Within hybrid DFT (HSE06), a Si vacancy with added 4 H near the interface of SiO2 on the polar faces of 4H-SiC (0.7 Å into the 4H-SiC from interface 1, the Si face, (0001), of 4H-SiC against SiO2) (remark: one site in one model; the defect moves or rebonds away from this site; its depth differs with its charge) is found to have an integrated spin density in charge state +4 of 0.00 μB.